Calculated properties

At the r²SCAN+rVV10 level, a Pd(i) center in 2H-molybdenum disulfide (P63/mmc, #194) shows a shortest Pd–S separation, defect charge 0 of 2.20 Å. According to r²SCAN, an O atom (of a hydroxyl; neighbours Zn at 2.05 Å (which has 4 O), In at 2.16 Å (5 O); H at 0.962 Å; 0.96 Å from the defect) at interstitial H (charge -1; as a hydroxyl; nearest metals Zn at 2.7 Å, In at 2.8 Å, Ga at 2.8 Å, In at 3.0 Å and Zn at 3.1 Å) in amorphous InGaZnO4 of low density (5.24 g/cm³) (remark: such values missed their lab check; a learned potential made the glass; metals trap two of the electrons, and in HSE06 such forms are almost never as stable as charge +1; includes a lasting rearrangement of the glass) has a ¹⁷O quadrupole coupling constant (C_Q) of -7.27 MHz and an asymmetry parameter η of the electric field gradient tensor of 0.57. At the HSE06 on r²SCAN geometries level, In2O3 (Ia-3) at a substitutional Hf doping level of 1.9×10²¹/cm³ (6.25% of In positions) (periodic array of neutral dopants, site beside 6 O, at the undoped r2SCAN lattice, site symmetry 2, no spin-orbit coupling) (remark: not checked against measurements; another form is close in energy, and other methods may prefer it) shows a doping-induced shift of the lowest sublevel of the split valence band edge of -0.152 eV, a VBM spectral weight (lowest split component) of 32 %, an E_v(doped) − E_v(undoped) for the second-lowest sublevel of the split edge of -0.064 eV and a second-lowest-sublevel spectral weight of the split valence band edge E_v of 57 %. At the scalar-relativistic CCSD(T) level, an isolated pair of neutral In and Pb atoms (lowest electronic state found, head-on collision, by centre-of-mass energy) (remark: not checked against measurements; lacks spin-orbit coupling, which matters here) shows a closest-approach distance at 1 eV of 2.182 Å, a closest-approach distance at 3 eV of 2.043 Å, a closest-approach distance at 10 eV of 1.813 Å, a closest-approach distance at 30 eV of 1.566 Å and a closest-approach distance at 100 eV of 1.288 Å.